{"formula": "TiHfCN", "sg": "R3m", "case": "neutral N vacancy, 28-atom cell, from the pure elements", "xc": "DFT (PBE)", "remark": "doubtful: it includes the strain energy of another functional's geometry", "E_form [eV]": 3.12}